DFT results

crystal & space group & system & theory & remark & result \\
\hline
Cu$_2$WO$_4$ & P-1 & substitutional Ta impurity at the W site, Wyckoff 2i, x = 0.49, y = 0.07, z = 0.82, growth conditions giving the defect its lowest formation energy & r2SCAN with HSE06 band edges & further charges may be stable & formation energy for E$_F$ in the middle of the band gap 0.05 eV \\
IrB & P6$_3$/mmc & Mössbauer signal from 193Ir nuclei & DFT-r2SCAN & - & iridium quadrupole splitting Δ -2.62 mm/s; main component V$_{zz}$ of the EFG tensor at Ir -17.0 ×10²¹ V/m²; EFG asymmetry parameter η at the Ir site 0.00 \\
Ba$_2$Ni$_3$O$_8$ & C2/m & p-type conduction & HSE06+SOC & - & largest ratio of power factor to scattering time at room temperature 11 ×10¹⁰ W/(m K² s); largest ratio of power factor to scattering time at 600 K 15 ×10¹⁰ W/(m K² s); largest ratio of power factor to scattering time at 900 K 16 ×10¹⁰ W/(m K² s) \\
Rb$_6$ReP$_4$ & P6$_3$mc & - & r2SCAN+rVV10 & - & energy above the convex hull 0.0 meV atom⁻¹; cohesive energy 2.94 eV/atom; N(E$_F$) 0.15 per eV per atom; unrenormalized Sommerfeld coefficient γ$_0$ 4.0 mJ/(mol K²); mass density 3.57 g/cm³ \\